Computed values

| Compound | Space group | Case | Theory | Energy change on hydrolysis to give HI [eV per H₂O] |
|---|---|---|---|---|
| Sr<sub>2</sub>OI<sub>2</sub> | Ibam, #72 | anion: I | DFT-r2SCAN | 0.52 |